First-principles data

At the DFT-PBEsol level, substitutional Fe on the Rh site in Zr5Rh2Pt (space group No. 69) (1 in 8) shows a D(E) averaged from about 0.4 eV below to about 0.4 eV above EF of 1.101 states/eV per atom.
At the hybrid DFT (HSE06) level, La3Ti4O12 (space group No. 38) shows a D(E) averaged from about 0.4 eV below to about 0.4 eV above EF of 0.204 states/eV per atom.
According to rev-vdW-DF2, a neutral Sn-on-Hf antisite in HfSnSe2Te2 (space group No. 164) (24-atom cell) has a D(E) averaged from about 0.4 eV below to about 0.4 eV above EF of 0.248 states/eV per atom.
At the DFT-PBEsol level, Mg2Pt5Cu (space group No. 139) shows a D(E) averaged from about 0.4 eV below to about 0.4 eV above EF of 0.603 states/eV per atom.
At the rVV10 level, substitutional Bi on the S site (site 5 of 7) in ordered TaWS3.5Te0.5 (space group No. 156) (1 in 21) shows a D(E) averaged from about 0.4 eV below to about 0.4 eV above EF of 0.358 states/eV per atom.
According to hybrid DFT (HSE06), a neutral Te vacancy (site 2 of 3) in Ag3SiTe4 (space group No. 31) (32-atom cell) has a D(E) averaged from about 0.4 eV below to about 0.4 eV above EF of 0.384 states/eV per atom.
At the DFT (r2SCAN) level, a neutral In vacancy in AgIn2Ga9 (space group No. 123) (24-atom cell) shows a D(E) averaged from about 0.4 eV below to about 0.4 eV above EF of 0.383 states/eV per atom.
According to DFT (r2SCAN), neutral interstitial Nb in CaNb3O8 (space group No. 8) (36-atom cell) has a D(E) averaged from about 0.4 eV below to about 0.4 eV above EF of 0.356 states/eV per atom.
According to EV93, MnIn2SnO6 (space group R3) has a D(E) averaged from about 0.4 eV below to about 0.4 eV above EF of 0.200 states/eV per atom, a near-EF spin polarization of 96.46 % and a maximum site-projected spin moment of 4.466 μB.
According to DFT-PBEsol, Ba3ScTi2O9 (space group P-3m1) has a D(E) averaged from about 0.4 eV below to about 0.4 eV above EF of 0.554 states/eV per atom and a maximum site-projected spin moment of 0.083 μB.
According to DFT-PBEsol, a neutral Cu vacancy (next to 5 Cu, 4 Ga and 2 Sc) in Sc3Cu6Ga5 (space group No. 12) (28-atom cell) has a D(E) averaged from about 0.4 eV below to about 0.4 eV above EF of 0.517 states/eV per atom.
According to hybrid DFT (HSE06), a neutral Hf vacancy (site 3 of 3) in Hf5In3 (space group No. 65) (32-atom cell) has a D(E) averaged from about 0.4 eV below to about 0.4 eV above EF of 0.631 states/eV per atom.
At the hybrid DFT (HSE06) level, substitutional Zn on the Cu site in BaMgCu2Si2 (space group No. 164) (25% Zn) shows a D(E) averaged from about 0.4 eV below to about 0.4 eV above EF of 0.316 states/eV per atom.
According to MN15-L, 2H-NbSe2 (space group P63/mmc) has a D(E) averaged from about 0.4 eV below to about 0.4 eV above EF of 0.713 states/eV per atom.
At the DFT (LDA) level, a neutral H interstitial in Zr6VSb2 (space group No. 157) (27-atom cell) shows a D(E) averaged from about 0.4 eV below to about 0.4 eV above EF of 0.876 states/eV per atom.
According to DFT (r2SCAN), Cu7BiO12 (space group No. 204) has a D(E) averaged from about 0.4 eV below to about 0.4 eV above EF of 0.372 states/eV per atom.